Computed values

We ran hybrid DFT (HSE06) on Fe2Ir [C2/m] and found that its density of states within about 0.2 eV of the Fermi level is 0.363 states/eV per atom, its spin polarisation near the Fermi level is -24.34 % and its largest spin moment on one atom is 3.310 μB.
When a neutral Ga-on-Ti antisite (site 1 of 2) in Ti6GaSi [P-6m2] (24-atom cell, from the pure elements) is calculated with optB88-vdW (remark: doubtful: it includes the strain energy of another functional's geometry), the formation energy is 0.1 eV.